Calculated properties

Crystal & Space group & Case & Theory & Remark & Result \\
\hline
N diffusion into the stepped Ru(101̄5) surface & - & 9.9 at./nm² of adsorbed N (10 per simulation cell), surface-to-subsurface migration of the weakest-bound atom between its most stable sites, final depth up to 2.15 Å, others as surface spectators & r2SCAN+rVV10 on rescaled rev-vdW-DF2 geometries & not checked against measurements; metastable, as a structure with two adatoms bonded lies lower; the saddle leads to a state with another adatom moved & ZPE-uncorrected overall barrier 1.57 eV \\
substitutional Si on the C site near the interface of SiO₂ on the polar faces of 4H-SiC, model 3 & - & SiO₂ on C-face 4H-SiC(0001̄), interface 2, 0.5 Å deep in the 4H-SiC, site with 4 Si neighbours & r²SCAN & one site in one model; one charge is only metastable; includes a wider rearrangement of the stack; not converged with the cell's size; the same calculation in HSE06 missed its lab check & thermodynamic transition level ε(+2/+1) relative to the 4H-SiC valence band maximum -0.95 eV \\
bixbyite In₂O₃ & Ia3̄ & Al–Al defect pair (AlIn–AlIn), charge +1, spin 1/2, on the In site with 6 O at a mean 2.18 Å and the In site with 6 O at a mean 2.19 Å, about C1 symmetry, nucleus: O with 1 Al at 2.13 Å, 3 In at 2.17 to 2.22 Å and 1 O at 2.34 Å, 2.34 Å from the atom with the most spin & r2SCAN on HSE06 geometries & in a test radical the isotropic part was over 25% off the all-electron value & ¹⁷O Fermi contact term -50.2 MHz; ¹⁷O anisotropic hfi parameter (A∥ − a)/2 -38.8 MHz \\
amorphous In-Zn-O with In:Zn = 1:5 & - & O atom (bonded to 2 In and 2 Zn; 2.67 Å from the defect) at an O vacancy holding one H (charge -1; as H on metal; the missing O was bonded to 2 In and 2 Zn; nearest metals Zn at 1.8 Å, Zn at 2.0 Å, In at 2.3 Å, In at 2.7 Å and Zn at 3.4 Å) & r²SCAN & not checked against measurements; a learned potential made the glass; it may ionize in a larger cell; metals trap two of the electrons, and in HSE06 such forms are almost never as stable as charge +1; without the cell's charged background, about 0.2 eV higher per unit of positive charge; with the core hole its sign may differ & O 1s XPS binding energy shift (initial-state approximation) referenced to the mean of all O sites in the defect-free film 0.10 eV; initial-state contribution to the O 1s binding energy shift, referenced to the same atom with no defect present 0.14 eV \\
SiO₂/Si(001) stack compressed biaxially by 1.5% & - & Si atom (bonded to 3 Si at 2.34 to 2.40 Å; 3.5 Å from the defect's centre; 7.6 Å into the Si from the interface) at a Si vacancy (charge -2; 7.7 Å into the Si from the interface) in a stack & r2SCAN ΔSCF on HSE06 geometries & atoms' shifts narrowly missed their lab check; one small model of the interface; the frozen core made Si's shifts 12% too large in test molecules & Si 2p core-level shift relative to the mean binding energy inside defect-free Si -1.04 eV \\
GaN & - & vacancy–Cd defect pair (VGa–CdGa), net spin moment: 2 μB for charge +2, 1 μB for charge +1 & HISS & the same atoms are lower as another defect; such values missed their lab check & vertical luminescence energy for conduction-band electron capture, initial defect charge +2 2.30 eV; vertical optical transition energy for electron ionization at q = +1 3.83 eV; vertical emission energy for radiative hole capture at charge state +1 0.23 eV; vertical valence-band-to-defect transition energy, initial charge +2 1.76 eV \\
α-cristobalite SiO2(101) with 4.9 single silanols per nm² & - & N atom (in C4H14HfN3; bonded to 2 C and Hf; one of 2 alike) of the adsorbed product of the step O-Hf(C5H5)(NMe2)2* + NH3 → O-Hf(NH2)(NMe2)2* + CpH (earlier: HfCp(NMe2)3 binds at O-H and loses NMe2 as HNMe2), coverage 0.61 per nm² & r2SCAN ΔSCF on r2SCAN+rVV10 geometries & not checked against measurements; the product may have lower forms & nitrogen 1s core-electron binding-energy shift relative to N bonded to 2 C and Hf in gaseous HfCp(NMe2)3, averaged over 3 such atoms 0.15 eV; initial-state part of the N 1s shift relative to N bonded to 2 C and Hf in gaseous HfCp(NMe2)3, a mean over 3 such atoms 0.53 eV; ΔE_FS(N 1s) relative to N bonded to 2 C and Hf in gaseous HfCp(NMe2)3, mean over 3 such atoms -0.38 eV \\
ferroelectric orthorhombic HfO₂ & - & H–Sc defect pair (Hᵢ–Sc_Hf), charge 0, C1 symmetry, local vibrational mode: the 3rd highest of 3, a bend or wag of H across its bond to O & HSE06 at r2SCAN's lattice & may lie within the host's longitudinal optical band & harmonic wavenumber 809 cm⁻¹ \\
Al₂O₃(11̄02) (α phase, clean surface) & - & ordered monolayer of the phosphonic acid C12H27O3P (R-PO(OH)2 → RPO3H* + H*, R = dodecyl, H* on a surface anion), grafting density 2.74 molecules/nm², 2 per simulation cell & optB88-vdW on rev-vdW-DF2 geometries & not checked against measurements; protons moved, so the layer isn't quite the equation's product & ΔE_rxn per molecule (vs uncoated surface + gas, negative if favourable) -5.39 eV \\
reaction NiCp(NO)* → Ni(cyclo[CCHCHCHCH])(NO)* + H* on Ni/Si-terminated NiSi(111) precovered with 2.6 N(CH3)2 per nm² & - & supercell area of 1.16 nm² & harmonic transition-state theory on optB88-vdW//rev-vdW-DF2 & the same calculation in rev-vdW-DF2 missed its lab check on clean surfaces' barriers; the layer rearranges into a higher form than its reference, and a lower one may exist; an adsorbed state may be short-lived; a lower path may have been missed; may be too fast, as any rise to the separated fragments isn't counted & decadic logarithm of the forward rate coefficient in s⁻¹ at 200 °C -3.0; decadic logarithm of the forward rate coefficient in s⁻¹ at 300 °C -0.1; decadic logarithm of the forward rate coefficient in s⁻¹ at 400 °C 1.9 \\
AlN & - & substitutional Co impurity at the Al site (CoAl), net spin moment: 4 μB for charge 0, 3 μB for charge -1 & r²SCAN & such values missed their lab check & 0 K emission peak width (FWHM) for capture of a CBM electron by the 0 charge state 0.53 eV; PL band width W(0 K) for hole capture by the -1 state 0.53 eV \\
CpRu(CO)2(C2H5) + HBr gas-phase protolysis to Ru(C₂H₅)Br(CO)₂ + CpH & - & - & transition-state theory with Eckart tunneling on ωB97M-V//ωB97X-D3(BJ) & this method missed its lab check on rates & log10(k_∞/cm³ molecule⁻¹ s⁻¹) at 100 °C -31.1; log10(k_∞/cm³ molecule⁻¹ s⁻¹) at 200 °C -27.5; log10(k_∞/cm³ molecule⁻¹ s⁻¹) at 300 °C -25.1; log10(k_∞/cm³ molecule⁻¹ s⁻¹) at 400 °C -23.3 \\
amorphous Ga-Zn-O with Ga:Zn = 1:1 & - & O atom (bonded to 2 Ga and 1 Zn at 1.82 to 1.94 Å) (the lower in coupling of 2 such), defect-free, melt-quenched sample 7 & LAK on r2SCAN geometries & such values missed their lab check; a learned potential made the glass & ¹⁷O quadrupole coupling C_Q (eQV_zz/h) 3.76 MHz \\
reaction SiH₃CH₃* → SiH₂CH₃* + H* on Ru/Si-terminated CsCl-type RuSi(110) with 6.2 CO per nm² preadsorbed & - & supercell area of 0.97 nm² & optB88-vdW//rev-vdW-DF2 & the same calculation in rev-vdW-DF2 missed its lab check on clean surfaces' barriers; it may split as it lands & energy barrier for the surface reaction from the adsorbed initial state 0.66 eV \\
amorphous InGaZnO4 with 6.9 OH per nm² & - & band of the bend of OH bonded to Ga and In (the higher in wavenumber of 2 such; one mode per cell) at the reacting site before the step O-H* + O-HfCl3* → (O)2HfCl2* + HCl (earlier: HfCl4 binds at O-H and loses Cl as HCl), 1.2 nm² cell & rev-vdW-DF2 & such values missed their lab check in r2SCAN+rVV10; one small patch, and a learned potential made the glass & harmonic wavenumber 831 cm⁻¹ \\
pristine TiN (100) facet & - & surface Ti atom (bonded to 5 N, and to O of the adsorbate; 0.1 Å above the adsorbate-free surface's top heavy atom; one of 2 alike) beside intact adsorbed SO2, surface coverage 0.86 nm⁻² & r2SCAN ΔSCF on r2SCAN+rVV10 geometries & its lab check passed, but had no case like this & XPS chemical shift of Ti 2p3/2 from the substrate component 0.61 eV; Ti 2p3/2 initial-state shift vs. the substrate line 0.69 eV; Ti 2p3/2 XPS shift due to final-state effects, measured from the substrate's own peak -0.08 eV \\
hydroxylated wurtzite ZnO(0001) with a bridging OH density of 5.6 × 10¹⁴ cm⁻² & - & N atom (in C6H18HfN3; bonded to 2 C and Hf, and to Zn of the surface; one of 2 alike) of the adsorbed product of the step O-H* + Hf(NMe2)4 → O-Hf(NMe2)3* + HNMe2, surface coverage 0.92 nm⁻² & HSE06 ΔSCF on r2SCAN+rVV10 geometries & not checked against measurements; the slab has an unscreened polarization field; the product may have lower forms & N 1s BE shift from N attached to 2 C and one Hf in TDMAHf vapor -1.83 eV \\
HfZrO4 & Pc & La on Zr's site next to a vacancy of O, on the O site with 1 Hf + 2 Zr neighbours at a mean 2.11 Å, net spin 0 μB at charge -1 and 1 μB at charge -2 & HSE06 + one-dimensional multiphonon theory & one charge is never the lowest (negative U); such values missed their lab check badly, and real capture can be far faster & direct nonradiative multiphonon electron capture cross section at T = 300 K, initial charge state -1 7.9e-18 cm²; direct nonradiative multiphonon electron capture cross section at T = 150 K, initial charge state -1 1.7e-18 cm²; direct nonradiative multiphonon electron capture cross section at T = 450 K, initial charge state -1 1.6e-17 cm²; nonradiative electron capture coefficient at 300 K, direct multiphonon emission, for a center initially in charge state -1 6.8e-11 cm³/s; thermal activation energy of σ_n near 300 K, electron capture at q = -1 0.05 eV \\
Rh & Fm3̄m & Cu_Rh-O_i pair, 108 atoms in the defect-free supercell & RPBE on rescaled r2SCAN geometries & not checked against measurements & E_bind for the most energetically favourable geometry found (positive if bound) 0.294 eV \\
amorphous In-Zn oxide (In:Zn = 1:3) & - & O atom (bonded to 2 In and 2 Zn at 1.95 to 2.18 Å), defect-free, quenched sample 7 & r2SCAN with semicore states & such values missed their lab check; a learned potential made the glass & ¹⁷O quadrupole coupling C_Q (eQV_zz/h) 3.69 MHz \\
a 6-atom Bi cluster on bare CoSi2(111), ending in a Si-Co-Si trilayer & - & unreacted with the surface & r2SCAN+rVV10 & this method missed its lab check; a larger cell may hold a lower, longer shape & heaped or upright minus flat-lying energy difference 1.83 eV \\
β-Si3N4(0001) with 6.0 F and 6.0 NH per nm² & - & C atom (in CH3; bonded to 3 H, and to Si of the surface) of reacted AlMe2(OiPr) (split into C4H10AlFO (with F from the slab, on F) and CH3 (on Si)), coverage 0.67 per nm² & r2SCAN ΔSCF on r2SCAN+rVV10 geometries & not checked against measurements; other products may be lower & C 1s core-level shift with respect to C bound to 3 H and Al in gaseous dimethylaluminum isopropoxide -0.38 eV \\
aqueous wet-etch step in which two HF together break the Si-O bond of the SiO₂ model Si(OSiH₃)(OH)F-OSiH₃ & - & reactants plus 3 explicit H2O, preformed etchant complex conc. 1 M, associative mechanism & PBE0-D3(BJ)/SMD//B3LYP-D4 & this method missed its lab check & Gibbs free energy barrier at 25 °C (largest rise from the reactants or any preceding minimum) 54.0 kJ mol⁻¹; log10 of the reaction rate per bond in 1/s from the Eyring equation at 25 °C with the preassociated etchant complex at 1 M 3.3 \\
clean Cu(110) + 8.4 S/nm² & - & recoil ejection of S from the surface, PKA: outermost S with 4 S–Cu bonds to the surface, E_PKA = 6.292 eV, direction: outward normal, cell: 0.72 nm², temperature: 0 K, one trajectory & r2SCAN molecular dynamics & - & instantaneous restoring force experienced by S at time 96.49 fs 0.68 eV/Å; instantaneous restoring force experienced by S at time 133.91 fs 0.25 eV/Å \\
Si at the Σ5 (210)[001] symmetric tilt grain boundary in fcc Al & - & substitutional at Al site, 1.12 solute atoms/nm² & PBEsol + Landauer transport & the same calculation in r2SCAN missed its lab check on pure metals' clean boundaries; may not be converged & RA_doped − RA_clean -0.002 fΩ m²; specific resistance 0.384 fΩ m²; ⟨R⟩, average electron reflection probability 36.5 %; areal Landauer conductance 0.9489 ×10¹⁵ S/m² \\
rutile TiO2 & P42/mnm & Ru on Ti's site, net spin 2 μB at charge 0 and 1 μB at charge -1 & DD-r2SCAN & depends on the cell's size; the host also self-traps holes; such values missed their lab check & vertical emission energy for radiative hole capture at charge state -1 1.55 eV; vertical valence-band-to-defect transition energy, initial charge 0 2.92 eV \\
beta-Ga₂O₃ & - & H–Be defect pair (Hᵢ–Be_Ga), charge +1, spin 1/2, on the Ga site with 4 O at a mean 1.84 Å, about C1 symmetry, nucleus: Ga with 4 O at 1.81 to 1.93 Å, 1.93 Å from the atom with the most spin & r2SCAN on HSE06 geometries & the isotropic part lacks core polarization; in a test radical the isotropic part was over 25% off the all-electron value & isotropic hf interaction constant a of ⁶⁹Ga -67.8 MHz; ⁶⁹Ga anisotropic hyperfine parameter b (A∥ = a + 2b) -1.38 MHz \\
HfAl₃ & I4/mmm & freestanding 2.96-nm-thick (101)-oriented thin film, D022, 33 layers thick, both faces Al-terminated, termination plane 0.90 Å over the next Al layer, T = 300 K, conduction along [010] & r²SCAN & not checked against measurements; partly reconstructed from the ideal cut & ballistic conductance per unit width 15.9 G₀/nm; ballistic conductance per unit area 0.418 ×10¹⁵ S/m²; Sharvin conductance per unit area relative to the bulk value 0.802; σ/σ_bulk (same constant τ) 0.680 \\
single-layer CuInP₂Se₆ with the CuInP₂S₆ structure & - & with -2% strain applied biaxially, initialized polar and then relaxed, upward dipole & r²SCAN & not checked against measurements & cell parameter a 6.318 Å; separation of the two outermost atomic planes 3.54 Å; 2D polarization P_z (+z upward, normal to the layers) 3.43 pC/m; electrostatic potential offset of the upper vacuum from the lower vacuum 0.388 V; average in-plane 2D stress σ_2D, tensile positive -1.92 N/m \\
TiSrO₃ & Pm3̄m & cleavage along the (110) plane, cubic perovskite, one atomic plane's atoms partitioned between the two cleaved sides, outermost O on each side & r²SCAN & in r2SCAN the structure is unstable, or nearly so, even before it's strained; this cut was chosen for its relaxed work, and a flat one may break fewer bonds & broken-bond density 37.1 per nm² \\
amorphous In-Zn-O with In:Zn = 1:2 & - & O atom (bonded to 2 In and 2 Zn; 3.81 Å from the defect) at interstitial H (charge -1; as H on metal; nearest metals Zn at 1.6 Å, In at 1.9 Å, Zn at 2.1 Å, Zn at 2.6 Å and Zn at 3.2 Å) & r²SCAN & not checked against measurements; a learned potential made the glass; usually not the lowest form at this charge; without the cell's charged background, about 0.2 eV higher per unit of positive charge; with the core hole its sign may differ & O 1s XPS binding energy shift (initial-state approximation) referenced to the mean of all O sites in the defect-free film -0.44 eV; initial-state contribution to the O 1s binding energy shift, referenced to the same atom with no defect present -0.14 eV \\
amorphous-phase As₂Se₃ & - & reaction Se-Se + H2 → Se-H + H-Se of one molecule with one Se-Se bond, at one 2.37 Å bond picked for a low product, with the attacked Se bonded to 1 Se and 1 As, and the leaving Se to 1 Se and 1 As at an angle of 97° to the bond & r2SCAN on r2SCAN+rVV10 geometries & not checked against measurements; a learned potential made the glass & encounter complex energy relative to the infinitely separated molecule and glass 0.30 eV \\